First-principles data

With r2SCAN+rVV10, we obtain for one He atom in hydrogenated a-SiCN containing 39 atom % H (Si$_{36}$N$_{22}$C$_{28}$H$_{54}$ supercell) (at one cell's bottleneck, centred 1.96 Å from the nearest atom of the undisturbed glass, closest contact He to H 2.09 Å, at the transition state) (remark: the glass is a bond-switching model) a net atomic charge on He (Bader) of -0.02 e, a maximum displacement d$_{max}$ of any glass atom of 0.25 angstrom and a distortion energy of the glass matrix of 0.01 eV.
Calculations on one He atom in carbon-doped oxide (SiCOH) with one CH3 per Si (amorphous Si$_{22}$C$_{22}$O$_{33}$H$_{66}$ model) (at one cell's lowest site, centred 2.73 Å from the nearest atom of the undisturbed glass, closest contact He to H 2.74 Å, at rest) with r2SCAN+rVV10 (remark: the glass is a bond-switching model) yield a net atomic charge on He (Bader) of -0.01 e, a maximum displacement d$_{max}$ of any glass atom of 0.03 angstrom and a distortion energy of the glass matrix of 0.00 eV.
With r2SCAN+rVV10, we obtain for one He atom in HfO$_2$ with an amorphous structure (at one cell's bottleneck, in a ring of 4 Hf and 4 O atoms, centred 1.38 Å from the nearest atom of the undisturbed glass, closest contact He to O 1.94 Å, at the transition state) (remark: a learned potential made the glass; bonds of the glass change) a net atomic charge on He (Bader) of -0.04 e, a maximum displacement d$_{max}$ of any glass atom of 0.69 angstrom and a distortion energy of the glass matrix of 0.89 eV.
Calculations on one He atom in amorphous SiOCN with 11 at.% H (Si$_{40}$O$_{40}$N$_{18}$C$_{10}$H$_{14}$ model) (at one cell's lowest site, centred 2.69 Å from the nearest atom of the undisturbed glass, closest contact He to H 2.69 Å, at rest) with r2SCAN+rVV10 (remark: the glass is a bond-switching model) yield a net atomic charge on He (Bader) of -0.01 e, a maximum displacement d$_{max}$ of any glass atom of 0.01 angstrom and a distortion energy of the glass matrix of 0.00 eV.